Compound; Symmetry; System; Theory; Remark; Result; observed
HgZn2Be3Te6; Pmc2_1; -; r2SCAN; -; volume per atom 26.5 A^3/atom; -
AgHg2BS4; Pmn21; P on S's site; r2SCAN, against HSE06's band edges; -; "donor ionization energy ΔE_D from the conduction band edge 0.84 eV; depth of the defect's deepest level from the nearer band edge 0.81 eV; acceptor level above the VBM 0.81 eV; classical carrier capture barrier ΔE_b 0.34 eV; E_peak of the acceptor emission 0.63 eV"; -
Lu3AlN; Pm-3m; -; r2SCAN; -; heat of formation -1.05 eV atom⁻¹; -
LuAl23B48; R-3m; -; PBEsol; -; heat of formation -0.09 eV atom⁻¹; -
Sc3Sn; P6_3/mmc; -; r2SCAN; -; mean formation energy of a set of vacancies 1.49 eV; -
TiV2Tc2Ru; Cmmm; -; r2SCAN; -; "crystal density 8.92 g cm⁻³; formation energy with respect to competing phases 38 meV per atom; cohesive energy E_c 6.02 eV atom⁻¹; D(E_F) 0.28 per eV per atom"; -
CuAlTe2 (copper aluminium ditelluride); Pmc2_1; -; HSE06; -; calculated E_g 1.74 eV; CuAlTe2 (chalcopyrite, I-42d): band gap = 2.06 eV (300 K)
Ca3Ga2As2Te2; R-3m; -; HSE06; -; calculated E_g 0.43 eV; -
BaSrBiInO6; Pc; (010) surface; r2SCAN; -; surface energy per unit area 1.18 J/m^2; -
TiRu4Ga5; Cmmm; -; r2SCAN; -; magnetic moment 0.00 μB per atom; -
Sr3AsCl3; Pm-3m; -; a search for surface states (r2SCAN+rVV10); -; "calculated band gap narrowing due to unoccupied surface states 0.00 eV; calculated in-gap extent of occupied surface states above the bulk VBM 0.23 eV; calculated part of the energy gap E_g taken up by surface states 0.23 eV"; -
SiBAsO6; C2; -; r2SCAN; -; magnetic moment 0.00 μB per atom; -
TlSr2OsMo2O12; C2/c; -; r2SCAN; the magnetic order is undecided; magnetic moment 0.06 μB per atom; -
(211)-oriented Nb6PdAu surface; Pm-3; -; r2SCAN; -; work function φ 3.99 eV; -
YZr2; P6/mmm; (21-30) surface; r2SCAN; -; work function φ 3.56 eV; -
(100)-oriented Ba3Cu(PF6)8 surface; Amm2; -; r2SCAN+rVV10; -; surface energy per unit area 0.16 J/m^2; -
Mn3Ta8S16; Pmna; -; r2SCAN+rVV10; the magnetic order is undecided; magnetic moment 0.50 μB per atom; -
Ti8C2N3; C2/m; -; r2SCAN; -; magnetic moment 0.00 μB per atom; -
(100)-oriented LaNiGa surface; P2_1/c; no spin; r2SCAN; -; surface energy per unit area 0.97 J/m^2; -
Ba4InC6H4; P-3m1; -; r2SCAN+rVV10, with faces that a learned potential relaxed and DFT didn't; -; energy of formation of a 5 nm nanocrystal based on surface slabs optimised with an ML potential instead of DFT -0.227 eV atom⁻¹; -
Sr8Ni11Rh; P-3m1; -; r2SCAN+rVV10; the magnetic order is undecided; magnetic moment 0.12 μB per atom; -
La4GeSe3; I4/mmm; -; r2SCAN; -; "E_surf for the lowest-energy termination of the most easily formed face 0.55 J/m^2; work function ϕ of the energetically favoured termination of the easiest-to-form crystal face 2.34 eV"; -
CdZnPBr; Pna21; -; r2SCAN+rVV10; -; magnetic moment 0.00 μB per atom; -
Ga15MoN16; Cm; -; r2SCAN; -; heat of formation -0.54 eV atom⁻¹; -
InSe (indium(II) selenide); P-3m1; (0001) slab; r2SCAN; -; VBM depth below vacuum 5.88 eV; -
(001)-oriented CuP15 surface; P-1; -; r2SCAN; -; VBM depth below vacuum 5.52 eV; -
(111)-oriented NbPt5Si surface; P4/mmm; -; r2SCAN+rVV10; -; surface energy per unit area 2.11 J/m^2; -
Sc3Ti2Ge3; Cmcm; (010) surface; r2SCAN; -; surface energy per unit area 1.20 J/m^2; -
BaSr2GeO5; I4/mcm; -; derived from HSE06, and from the study of self-trapping (r2SCAN, with the carrier's self-interaction removed), with any spin-orbit correction; -; calculated band gap (including any spin-orbit correction) minus the self-trapped hole level depth 2.83 eV; -
(0001)-oriented Zr2Rh2N surface; P-3m1; -; r2SCAN; -; surface energy per unit area 1.26 J/m^2; -
RbZn2VMoO8; R3; -; r2SCAN; -; "shear modulus G 21 GPa; tensile modulus 52 GPa"; -
Sr2PbBi2Si3O12; P2_1/m; -; r2SCAN; -; heat of formation -2.56 eV atom⁻¹; -